Simulation summary

Calculations on the (001) surface of RbAuCdS2 [Pcca] (13.9 Å film) with DFT (PBEsol) yield an ionization potential (IP) of 3.6 eV. With DFT (r2SCAN), we obtain for the (010) surface of Sr2GeO4 [Fddd] (5.2 Å film) an ionization potential (IP) of 5.7 eV. With DFT (r2SCAN), we obtain for a sheet of HgTeCl an ionization potential (IP) of 5.7 eV. With DFT (r2SCAN), we obtain for the tetragonal Hg2SiTe4 (101) surface [I-42m, #121] (thickness t = 11.1 Å) an ionization potential (IP) of 5.4 eV. Calculations on the monoclinic Pb2HgO2Cl2 (110) surface [C2/m, #12] (thickness t = 3.7 Å) with HSE03 yield an ionization potential (IP) of 6.3 eV. With r2SCAN+rVV10, we obtain for a sheet of YI3 [R-3] (1 layer) an ionization potential (IP) of 6.9 eV. Calculations on the rhombohedral RuTlF6 (11-20) surface [R-3m, #166] (thickness t = 7.7 Å) with optPBE-vdW yield an ionization potential (IP) of 8.0 eV. Calculations on the (010) surface of MgBi2O4 [C2/m] (8.4 Å film) with TASK yield an ionization potential (IP) of 5.2 eV. Calculations on the (100) surface of Pb3O4 [Pbam] (13.6 Å film) with DFT (LDA) yield an ionization potential (IP) of 6.6 eV. With DFT (PBEsol), we obtain for the monoclinic OsBiSe (010) surface [P2_1/c, #14] (thickness t = 16.0 Å) an ionization potential (IP) of 4.5 eV. Calculations on the orthorhombic Li4CuNBr2 (100) surface [Immm, #71] (thickness t = 7.3 Å) with hybrid DFT (HSE06) yield an ionization potential (IP) of 4.2 eV. Calculations on a 2D sheet of LiCrBr4 with hybrid DFT (HSE06) yield an ionization potential (IP) of 7.2 eV.